Task: estimate the r2SCAN+rVV10 result for Ag2Ti2VO6(PO4) (space group Pna21).
Answer: E_compound − E_competing phases 53 meV atom⁻¹ and E_coh 5.70 eV/atom

Task: estimate the HSE06+D3 result for GeTe2S8O18F6 (space group P-1).
Answer: E_compound − E_competing phases 26 meV atom⁻¹

Task: estimate the r2SCAN+rVV10 result for Cs2HgGeTe4 (space group Fddd).
Answer: E_compound − E_competing phases 1 meV atom⁻¹

Task: estimate the r2SCAN+rVV10 result for TlNbSe3 (space group P212121).
Answer: E_compound − E_competing phases 16 meV atom⁻¹